Calculated properties

AuAsO$_4$ (I$\bar{4}$), (100) facet, 12.1 Å film by DFT (PBEsol) -> calculated band gap 1.72 eV
RuVBaO$_6$ (P312), (11$\bar{2}$0) facet, 10.2 Å film by DFT (PBEsol) (remark: not the ground state) -> net spin moment 0.11 μB/atom
rutile-type ruthenium(IV) oxide, neutral ruthenium vacancy, 24-atom cell, O-rich by rev-vdW-DF2 (remark: doubtful: it includes the strain energy of another functional's geometry) -> formation energy -0.56 eV
Pd$_2$ZrSi$_2$ (Cmc2$_1$) by r²SCAN+D3(BJ)-ATM+SOC (remark: doubtful: it includes the strain energy of another functional's geometry) -> formation energy -0.83 eV per atom
SnGaZn$_2$Pd$_4$ (P4/mmm), neutral gallium-on-zinc antisite (14-fold site), 32-atom cell, from the pure elements by PET-OMat-S (machine-learned potential) -> formation energy 0.12 eV
NbW (P4/nmm), (110) surface, 11.2 Å film by DFT (PBEsol) -> near-Fermi-level density of states (DOS, window half-width ≈ 0.2 eV) 1.286 states/eV per atom
TiHf$_2$S$_5$Se (Cm), atomically thin sheet, 2 layers by PET-OMat-S+D3(BJ) (machine-learned potential) -> cleavage energy 0.44 J/m²
β-molybdenum diboride (R$\bar{3}$m), substitutional indium impurity at the molybdenum site, 25% In by r²SCAN+SOC -> near-Fermi-level density of states (DOS, window half-width ≈ 0.4 eV) 0.266 states/eV per atom
Ga$_7$Ni$_3$ (Im$\bar{3}$m), substitutional palladium impurity at the nickel site, 1 in 12 by DFT (r2SCAN) -> ΔE$_{sub}$ -0.32 eV
fergusonite lutetium tantalate (C2/c), substitutional cadmium impurity at the tantalum site, 12.5% Cd by WC -> net spin magnetisation per cell 3 μ_B, maximum site-projected spin moment 0.657 μ_B
PdY$_2$As$_2$ (P6$_3$mc), (10$\bar{1}$0) facet, 3.7 Å film by DFT (r2SCAN) -> mean nearest-neighbor separation 2.642 Å, vertical distance between the film's topmost and bottommost nuclei 5.585 Å, shortest interatomic distance 2.387 Å
B20 AlPt (P2$_1$3), substitutional iridium impurity at the aluminum site, 1 in 32 by hybrid DFT (HSE06) -> near-Fermi-level density of states (DOS, window half-width ≈ 0.4 eV) 0.207 states/eV per atom
IrMn$_3$Si (P2$_1$3), (110) facet, 8.8 Å film by hybrid DFT (HSE06) -> net spin moment 2.38 μB/atom
Mo$_6$Ta (R$\bar{3}$m), (0001) facet, 19.1 Å film by vdW-DF2 -> near-Fermi-level density of states (DOS, window half-width ≈ 0.2 eV) 0.689 states/eV per atom
GaAl4PAs4 (Cm), (010) surface, 8.0 Å film by GAM -> surface formation energy 0.64 J/m²
C14 TiCr2 (P63/mmc), (10-10) surface, 12.5 Å film by DFT (r2SCAN) -> WF 3.97 eV